First-principles data

compound & space group & system & theory & remark & result \\
\hline
MoTlOI4 & P1 & - & N12 & not the ground state; doubtful: the moment doesn't fit the electron count, so bands are partly filled on this k-mesh & largest local magnetic moment (spin contribution) 0.647 μ_B \\
MnCoO4 & C2/m & ultrathin sheet, 2 layers & HSE06+D3(BJ) & - & net magnetization 0.67 Bohr magnetons per atom \\
AgCu4 & C2/m & (001) slab, 4.1 Å film & DFT (r2SCAN) & - & workfunction 4.31 eV \\
YbAu4 & C2/m & In-for-Au substitution, 1 in 24 & r2SCAN+D4 & doubtful: it includes the strain energy of another functional's geometry & energy of substitution -0.08 eV \\